Computed values

## the reaction cyclo[C(CH2CH3)(O)CHCHCHCHCH]* → PhEt* + O* on Mo(321), PhEt: ethylbenzene
RPBE//rev-vdW-DF2 results
activation barrier from the adsorbed reactant: 0.53 eV

## CHC(CH)O(a) → CHC(C)O(a) + H(a) on the Ru(101̄5) facet
optB88-vdW//rev-vdW-DF2 results
remark: the same calculation in rev-vdW-DF2 missed its lab check
activation barrier from the adsorbed reactant: 0.57 eV

## reaction Rh(cyclo[CCH2CH2CHCHCH2CH2CH])(acac)* → Rh(acac)* + cyclo[CCH2CH2CHCHCH2CH2CH]* on Rh(211), acac: acetylacetonate
optB88-vdW//rev-vdW-DF2 results
remark: the same calculation in rev-vdW-DF2 missed its lab check; the barrier may be far too high, as the path may not begin at the reactant's lowest pose; DFT didn't follow the whole path
activation barrier from the adsorbed reactant: 0.62 eV